With r2SCAN+rVV10, we obtain for the reaction Hf* + 4 F* + 2 HCl(g) → Hf vacancy + HfF2Cl2(g) + 2 HF(g) at a top Hf atom (originally bonded to 6 F) on glassy HfF$_4$ (simulation cell with a 1.39 nm² cross-section parallel to the surface) (remark: this method missed its lab check on which materials etch; one site of one small amorphous model) a ΔE$_{rxn}$ per atom removed (overall reaction) of 3.36 eV.

With r2SCAN+rVV10, we obtain for the reaction Ga* + 3 F* + Al(CH3)3(g) → GaF2(CH3)(g) + AlF(CH3)2(g) at the added Ga atom (originally bonded to 6 F) on GaF3(01-12) with one added GaF3 unit (2.01 nm² cell) (remark: this method missed its lab check on which materials etch) a ΔE$_{rxn}$ per atom removed (overall reaction) of 1.38 eV.

With ωB97M-V//r2SCAN+rVV10, we obtain for the reaction Zn* + 2 F* + NMe3(g) → Zn vacancy + ZnF2(NMe3)(g) at a top Zn atom (originally bonded to 4 F and 1 O) on surface-fluorinated wurtzite ZnO(10$\bar{1}$0), θ(F) = 11.9 nm⁻² (simulation cell with a 1.34 nm² cross-section parallel to the surface) (remark: not checked against measurements; the surface is metastable, as it has a lower form) a ΔE$_{rxn}$ per atom removed (overall reaction) of 1.59 eV.

With RPBE//r2SCAN+rVV10, we obtain for the reaction Hf* + 4 Hacac(g) → Hf vacancy holding 4 H + Hf(acac)4(g) at a top Hf atom (originally bonded to 6 O) on bare m-HfO$_2$($\bar{1}$11) surface (simulation cell with a 1.31 nm² cross-section parallel to the surface) (remark: r2SCAN+rVV10 missed its lab check on which materials etch) a ΔE$_{rxn}$ per atom removed (overall reaction) of -0.85 eV.

Calculations on the reaction Sc* + 3 F* + 2 Al(CH3)3(g) → Sc vacancy + ScF(CH3)2(g) + 2 AlF(CH3)2(g) at a top Sc atom (originally bonded to 5 F) on fivefold-coordinated site on ScF$_3$(100) (simulation cell with a 1.62 nm² cross-section parallel to the surface) with r2SCAN+rVV10 (remark: this method missed its lab check on which materials etch; the vacancy's form may be peculiar to r2SCAN+rVV10) yield a ΔE$_{rxn}$ per atom removed (overall reaction) of 6.45 eV.

Calculations on the etch reaction ZnF2(s) + H(Me2amd)(g) → ZnF(Me2amd)(g) + HF(g) (Me2amd = N,N'-dimethylacetamidinate) of ZnF$_2$ in its bulk form (P42/mnm) with ωB97M-V//r2SCAN+rVV10 (remark: only r2SCAN+rVV10 has a lab check's verdict) yield a ΔE$_{rxn}$ per atom removed (overall reaction) of 2.59 eV.

With RPBE//r2SCAN+rVV10, we obtain for the reaction Co* + 2 HCl(g) + 2 PMe3(g) → CoCl2(PMe3)2(g) + H2(g) at the added Co atom (originally bonded to 3 Co) on Co(0001) with an adatom (simulation cell with a 1.31 nm² cross-section parallel to the surface) (remark: not checked against measurements; another spin state is close in energy) a ΔE$_{rxn}$ per atom removed (overall reaction) of -2.05 eV.

Calculations on the etch reaction AgCl(s) + 2 PMe3(g) → AgCl(PMe3)2(g) of AgCl in its bulk form (Fm-3m) with RPBE//r2SCAN+rVV10 (remark: only r2SCAN+rVV10 has a lab check's verdict) yield a ΔE$_{rxn}$ per atom removed (overall reaction) of -0.80 eV.

With r2SCAN+rVV10, we obtain for the reaction Hf* + 4 Hacac(g) → Hf vacancy holding 4 H + Hf(acac)4(g) at a top Hf atom (originally bonded to 5 O) on bare a-HfO$_2$ (simulation cell with a 1.19 nm² cross-section parallel to the surface) (remark: this method missed its lab check on which materials etch; one patch of a glass that a learned potential made) a ΔE$_{rxn}$ per atom removed (overall reaction) of -4.00 eV.

Calculations on the reaction Ni* + 2 Cl* + 2 CO(g) → NiCl2(CO)2(g) at the added Ni atom (originally bonded to 4 Cl) on NiCl2(10-14) with one added NiCl2 unit (1.44 nm² cell) with r2SCAN+rVV10 (remark: not checked against measurements) yield a ΔE$_{rxn}$ per atom removed (overall reaction) of -0.56 eV.

Calculations on the reaction Al* + 3 HCl(g) + 2 CO(g) → Al vacancy holding 3 H + AlCl3(CO)2(g) at a top Al atom (originally bonded to 3 O) on bare amorphous Al2O3 (1.11 nm² cell) with RPBE//r2SCAN+rVV10 (remark: not checked against measurements; one patch of a glass that a learned potential made) yield a ΔE$_{rxn}$ per atom removed (overall reaction) of -2.31 eV.

Calculations on the reaction Ca* + 2 F* + 2 SiCl4(g) → Ca vacancy + CaCl2(g) + 2 SiFCl3(g) at a top Ca atom (originally bonded to 7 F) on CaF$_2$(111) slab (simulation cell with a 1.52 nm² cross-section parallel to the surface) with ωB97M-V//r2SCAN+rVV10 (remark: r2SCAN+rVV10 missed its lab check on which materials etch) yield a ΔE$_{rxn}$ per atom removed (overall reaction) of 5.08 eV.

Calculations on the reaction Y* + 3 F* + H(Me2amd)(g) → Y vacancy + YF2(Me2amd)(g) + HF(g) (Me2amd = N,N'-dimethylacetamidinate) at a top Y atom (originally bonded to 8 F) on YF$_3$(010) slab (simulation cell with a 1.66 nm² cross-section parallel to the surface) with ωB97M-V//r2SCAN+rVV10 (remark: r2SCAN+rVV10 missed its lab check on which materials etch) yield a ΔE$_{rxn}$ per atom removed (overall reaction) of 6.64 eV.

Calculations on the reaction Sr* + 2 F* + CH3OH(g) → Sr vacancy + SrF(OCH3)(g) + HF(g) at a top Sr atom (originally bonded to 7 F) on SrF$_2$(111) slab (simulation cell with a 1.29 nm² cross-section parallel to the surface) with rev-vdW-DF2//r2SCAN+rVV10 (remark: r2SCAN+rVV10 missed its lab check on which materials etch) yield a ΔE$_{rxn}$ per atom removed (overall reaction) of 6.91 eV.

With ωB97M-V//r2SCAN+rVV10, we obtain for the reaction Zr* + 4 F* + 3 Hhfac(g) → Zr vacancy + ZrF(hfac)3(g) + 3 HF(g) at a top Zr atom (originally bonded to 6 F) on β-ZrF$_4$ (100) surface (simulation cell with a 1.54 nm² cross-section parallel to the surface) (remark: r2SCAN+rVV10 missed its lab check on which materials etch) a ΔE$_{rxn}$ per atom removed (overall reaction) of 2.85 eV.

Calculations on the reaction Cu* + 2 Hhfac(g) → Cu vacancy holding 2 H + Cu(hfac)2(g) at a top Cu atom (originally bonded to 3 O) on clean CuO(111) surface (simulation cell with a 1.39 nm² cross-section parallel to the surface) with r2SCAN+rVV10 (remark: this method missed its lab check on which materials etch; another spin state is close in energy; r2SCAN+rVV10 distorts this crystal's cell) yield a ΔE$_{rxn}$ per atom removed (overall reaction) of -0.92 eV.

With r2SCAN+rVV10, we obtain for the etch reaction ZnCl2(s) + CO(g) → ZnCl2(CO)(g) of ZnCl$_2$ in its bulk form (Pna21) a ΔE$_{rxn}$ per atom removed (overall reaction) of 1.39 eV.

With RPBE//r2SCAN+rVV10, we obtain for the etch reaction Cu(s) + HCl(g) + 2 PMe3(g) → CuCl(PMe3)2(g) + 0.5 H2(g) of solid copper (Fm-3m) (remark: only r2SCAN+rVV10 has a lab check's verdict) a ΔE$_{rxn}$ per atom removed (overall reaction) of -0.93 eV.

Calculations on the etch reaction CuCl2(s) + CH3CN(g) → CuCl2(CH3CN)(g) of CuCl$_2$ in its bulk form (C2/m) with r2SCAN+rVV10 yield a ΔE$_{rxn}$ per atom removed (overall reaction) of 1.04 eV.

With rev-vdW-DF2//r2SCAN+rVV10, we obtain for the etch reaction 1/2 Ga2O3(s) + 3 Hacac(g) → Ga(acac)3(g) + 1.5 H2O(g) of Ga$_2$O$_3$ in its bulk form (C2/m) (remark: only r2SCAN+rVV10 has a lab check's verdict) a ΔE$_{rxn}$ per atom removed (overall reaction) of 0.02 eV.

With HSE06-D3(BJ)//r2SCAN+rVV10, we obtain for the reaction Zr* + 4 F* + Sn(acac)2(g) → Zr vacancy + ZrF3(acac)(g) + SnF(acac)(g) at a top Zr atom (originally bonded to 6 F) on β-ZrF$_4$ ($\bar{1}$11) surface (simulation cell with a 1.80 nm² cross-section parallel to the surface) (remark: r2SCAN+rVV10 missed its lab check on which materials etch) a ΔE$_{rxn}$ per atom removed (overall reaction) of 1.96 eV.

With HSE06-D3(BJ)//r2SCAN+rVV10, we obtain for the etch reaction LaCl3(s) + CO(g) → LaCl3(CO)(g) of LaCl$_3$ in its bulk form (P63/m) (remark: only r2SCAN+rVV10 has a lab check's verdict) a ΔE$_{rxn}$ per atom removed (overall reaction) of 3.16 eV.

Calculations on the reaction La* + 3 F* + Zn(C2H5)2(g) → La vacancy + LaF2(C2H5)(g) + ZnF(C2H5)(g) at a top La atom (originally bonded to 9 F) on LaF3(0001) (1.33 nm² cell) with rev-vdW-DF2//r2SCAN+rVV10 (remark: r2SCAN+rVV10 missed its lab check on which materials etch) yield a ΔE$_{rxn}$ per atom removed (overall reaction) of 6.80 eV.

Calculations on the reaction Mg* + 2 Hhfac(g) → Mg vacancy holding 2 H + Mg(hfac)2(g) at a top Mg atom (originally bonded to 5 O) on clean MgO(100) surface (simulation cell with a 1.41 nm² cross-section parallel to the surface) with r2SCAN+rVV10 (remark: this method missed its lab check on which materials etch) yield a ΔE$_{rxn}$ per atom removed (overall reaction) of -0.41 eV.

With HSE06-D3(BJ)//r2SCAN+rVV10, we obtain for the etch reaction 1/2 Y2O3(s) + 3 HCl(g) + NH3(g) → YCl3(NH3)(g) + 1.5 H2O(g) of Y$_2$O$_3$ in its bulk form (Ia-3) (remark: only r2SCAN+rVV10 has a lab check's verdict) a ΔE$_{rxn}$ per atom removed (overall reaction) of -0.29 eV.

Calculations on the reaction Mo* + 4 CO(g) → Mo(CO)4(g) at the added Mo atom (originally bonded to 4 Mo) on Mo(110) with an adatom (simulation cell with a 1.75 nm² cross-section parallel to the surface) with RPBE//r2SCAN+rVV10 (remark: not checked against measurements) yield a ΔE$_{rxn}$ per atom removed (overall reaction) of -2.33 eV.

Calculations on the reaction La* + 3 CH3OH(g) → La vacancy holding 3 H + La(OCH3)3(g) at a top La atom (originally bonded to 6 O) on pristine (0001) facet of h-La$_2$O$_3$ (simulation cell with a 1.20 nm² cross-section parallel to the surface) with HSE06-D3(BJ)//r2SCAN+rVV10 (remark: r2SCAN+rVV10 missed its lab check on which materials etch) yield a ΔE$_{rxn}$ per atom removed (overall reaction) of 0.94 eV.

With HSE06-D3(BJ)//r2SCAN+rVV10, we obtain for the etch reaction InF3(s) + 3 CH4(g) → In(CH3)3(g) + 3 HF(g) of InF$_3$ in its bulk form (R-3c) (remark: only r2SCAN+rVV10 has a lab check's verdict) a ΔE$_{rxn}$ per atom removed (overall reaction) of 5.63 eV.

Calculations on the etch reaction AlF3(s) + pyridine(g) → AlF3(py)(g) (py = pyridine) of bulk AlF3 (R-3c) with rev-vdW-DF2//r2SCAN+rVV10 (remark: only r2SCAN+rVV10 has a lab check's verdict) yield a ΔE$_{rxn}$ per atom removed (overall reaction) of 0.99 eV.

With HSE06-D3(BJ)//r2SCAN+rVV10, we obtain for the reaction In* + 3 F* + 2 SiBr4(g) → In vacancy + InFBr2(g) + 2 SiFBr3(g) at a top In atom (originally bonded to 3 O and 3 F) on fluorinated (111) facet of bixbyite In$_2$O$_3$ carrying 3.4 F per square nanometre (simulation cell with a 1.78 nm² cross-section parallel to the surface) (remark: r2SCAN+rVV10 missed its lab check on which materials etch) a ΔE$_{rxn}$ per atom removed (overall reaction) of 3.45 eV.

With HSE06-D3(BJ)//r2SCAN+rVV10, we obtain for the etch reaction CoCl2(s) + CH3CN(g) → CoCl2(CH3CN)(g) of CoCl$_2$ in its bulk form (R-3m) (remark: only r2SCAN+rVV10 has a lab check's verdict) a ΔE$_{rxn}$ per atom removed (overall reaction) of 1.42 eV.

With RPBE//r2SCAN+rVV10, we obtain for the reaction Pd* + 2 Cl* + 2 CO(g) → Pd vacancy + PdCl2(CO)2(g) at a top Pd atom (originally bonded to 4 Cl) on (110) surface of α-PdCl$_2$ (simulation cell with a 1.55 nm² cross-section parallel to the surface) (remark: not checked against measurements) a ΔE$_{rxn}$ per atom removed (overall reaction) of -0.27 eV.